DFT results

Crystal	Symmetry	System	Functional	Remark	Isotropic ⁹¹Zr hyperfine coupling a [MHz]
monoclinic ZrO2	P21/c	Mg on Zr's site next to Ta on Zr's site, charge -2, spin 1/2, about C1 symmetry, nucleus: Zr with 7 O at 1.98 to 2.37 Å, 3.87 Å from the atom with the most spin	DD-PBE0 on HSE06 geometries	hardly checked against measurements for such a metal; the isotropic part is numerically unsure by about 3 MHz; the isotropic part lacks core polarization	6.01